Formula; Symmetry; Case; Theory; Remark; Ionization energy [eV]
rhombohedral LaRbF4 (11-20) surface; #166; thickness t = 8.3 Å; DFT (LDA); -; 7.3
Bi3Sb3Se4Te5; Cm; sheet, 2 layers; rVV10; doubtful; 5.0